near-interface S_C in SiO₂/4H-SiC (polar faces), Si-coordinated site (CN = 4) in 4H-SiC, d = 1.2 Å from interface 1, (0001) Si face in contact with SiO₂; HSE06 (remark: one site in one model; a metastable level; this method missed its lab check); vertical (+1 → +2) level relative to the valence band maximum of 4H-SiC 1.23 eV; relaxation energy after the vertical transition from charge +1 to +2 1.34 eV; 1D configuration coordinate offset ΔQ, charge states +2/+1 2.6 amu^½ Å